Computed values

1. T′-La2CuO4 in I4/mmm, +3% biaxial strain in the (110) plane: PBEsol+DMFT (remark: doubtful: the run may have ended in a false, metastable or unconverged electronic or spin state) long-time d-shell moment in the paramagnet (maximum over sites) 0.103 Bohr magnetons, maximum short-time (τ = 0) d-shell moment 0.678 Bohr magnetons, quasiparticle mass enhancement factor m*/m_b 1.226
2. Cu2Rh in P-62m, no. 189: MACE-MPA-0 (machine-learned potential) formation energy 0.1 eV atom⁻¹
3. NbHf2LuO8 in I-4, no. 82: MACE-MPA-0 (machine-learned potential) C11 357.6 GPa, C12 112.2 GPa, C13 87.79 GPa, C33 311.7 GPa, C44 27.95 GPa
4. Zn2As3Br in C2/c, no. 15: r2SCAN minimum optical phonon frequency ω_min at the Γ point (imaginary modes negative) 52.89 cm^-1, lattice thermal conductivity (κ_xx + κ_yy + κ_zz)/3 at room temperature 4.776 W m-1 K-1, directionally averaged lattice thermal conductivity at room temperature without isotope scattering 4.817 W m-1 K-1